Task: estimate the r2SCAN meta-GGA result for the Zr2Al5Ge (101) surface (space group Cmmm, No. 65).
Answer: work function 4.01 eV

Task: estimate the r²SCAN+rVV10 result for K2BaAu4 (space group R-3m, No. 166).
Answer: shear modulus 6 GPa and Young's modulus 15 GPa

Q: What does r2SCAN meta-GGA give for W7Re2B4C7 (space group P3m1, No. 156)?
A: The formation energy is -0.23 eV per atom.

Task: estimate the rev-vdW-DF2 result for Hf2Te (space group P4/nmm, No. 129).
Answer: volume 23.7 Å³ per atom

Q: What does r2SCAN meta-GGA give for Sc4Nb4F27 (space group P-1, No. 2)?
A: The formation energy is -3.66 eV per atom.

Task: estimate the r2SCAN meta-GGA result for Pd4Sb (space group P-1, No. 2).
Answer: formation energy -0.35 eV per atom

Task: estimate the r2SCAN meta-GGA result for Ag3Zn4 (space group P63/m, No. 176).
Answer: bulk modulus 104 GPa

Task: estimate the r²SCAN+rVV10 result for the yttrium metaborate (001) surface (space group P21/c, No. 14).
Answer: surface energy 0.70 J/m²

Q: What does r2SCAN meta-GGA give for the thallium metaphosphate (10-1) surface (space group P21/c, No. 14)?
A: The surface energy is 0.19 J/m².

Task: estimate the the study of doping limits (r²SCAN+rVV10, against HSE06's band edges) result for lead metastannate (space group R-3, No. 148).
Answer: p-type doping limit above the valence-band top 0.77 eV

Task: estimate the DFT (PBEsol) result for the Sc6Ta5Re3N16 (101) surface (space group Amm2, No. 38).
Answer: surface energy 2.46 J/m²

As measured, CrB2 (P6/mmm) has a work function of 3.36 eV.
Q: What does r2SCAN meta-GGA give for the chromium diboride (02-21) surface (space group R-3m, No. 166)?
A: The work function is 4.38 eV.